{"compound": "Ti2Co2Cu", "space_group": "P4/mbm", "method": "vdW-DF-cx", "density of states within about 0.2 eV of the Fermi level [states/eV per atom]": 0.838}
{"compound": "BaCuSn2", "space_group": "Cmcm", "system": "(001) surface, 9.2 Å film", "method": "GGA-PBEsol", "density of states within about 0.2 eV of the Fermi level [states/eV per atom]": 0.566}
{"compound": "AgSnBi", "space_group": "I4mm", "method": "BLYP", "density of states within about 0.2 eV of the Fermi level [states/eV per atom]": 0.476}
{"compound": "RhGa4(001) slab", "space_group": "No. 114", "system": "13.0 Å slab", "method": "HSE12", "density of states within about 0.2 eV of the Fermi level [states/eV per atom]": 0.205}